Simulation summary

r2SCAN predicts that a Ga atom (bonded to 5 O; to 6 O without the defect; 3.40 Å from the defect) at interstitial H (charge +1; as a hydroxyl; nearest metals Zn at 2.2 Å, Zn at 2.4 Å, Zn at 2.7 Å, In at 2.7 Å and In at 2.9 Å) in amorphous InGaZnO4 (remark: such values missed their lab check; a learned potential made the glass; the sign means little, as η is near 1) has a ⁷¹Ga C_Q of 16.6 MHz and an asymmetry ηQ of the quadrupole coupling tensor of 0.95.